DFT results

Cu2O(100) with 5.6 bridging OH per nm² (a model of copper's native oxide), carrying the product of Ru(C6H6)(chd) → C12H13Ru* + H* (by C-H scission, and then H2O leaves to the gas, taking the surface's OH with it), H2 adsorbed, 1.43 nm² cell by r2SCAN+rVV10 (remark: the precursor's own reaction is doubtful) -> shortest distance from the molecule's H to the surface's O 2.51 Å, net Bader charge of the adsorbed molecule 0.00 e
amorphous HfO2 with 6.7 OH per nm², reaction CHO2* + H2O → HCOOH + OH* at a full inhibitor layer of HCOOH (bound by HCOOH + OH* → CHO2* + H2O; 6.7 per nm²), 1.19 nm² cell by rev-vdW-DF2//r2SCAN+rVV10 (remark: r2SCAN+rVV10 missed its lab check on layers' densities and losses; a higher saddle may lie on the way; an unconfirmed saddle; one patch of a glass that a learned potential made) -> activation barrier (from the adsorbed state) 1.20 eV, transition-state energy (relative to the separated reactants) 0.58 eV
non-crystalline SiO2 with 4.1 surface OH groups per square nanometer, SiH2I2 adsorbed on a full inhibitor layer of (dimethylamino)trimethylsilane (bound by SiMe3(NMe2) + H* → SiC3H9* + C2H7N; 2.8 per nm²), cell footprint 1.45 nm², gas pressure set to 10 Pa by transition-state theory on HSE06-D3(BJ)//r2SCAN+rVV10 (remark: not checked against measurements; one patch of a glass that a learned potential made; the slab has a lower form; with estimated vibrations) -> log10 of the equilibrium fractional coverage by the intact molecule, ignoring reactions (400 °C) -9.3
bare copper(111), HfCl4 adsorbed on a full inhibitor layer of isopropanol (bound by iPrOH → C3H7O* + ½ H2; 3.4 per nm²), less one molecule per cell,, A = 1.48 nm² per cell by transition-state theory on r2SCAN+rVV10 (remark: not checked against measurements; with estimated vibrations) -> Arrhenius activation energy of molecular desorption (250 °C) 1.02 eV, log10 of the prefactor of molecular desorption in s⁻¹ (250 °C) 16.8, log10 of the rate constant of molecular desorption in s⁻¹ (150 °C) 4.6, log10 of the rate constant of molecular desorption in s⁻¹ (250 °C) 7.0, log10 of the rate constant of molecular desorption in s⁻¹ (350 °C) 8.6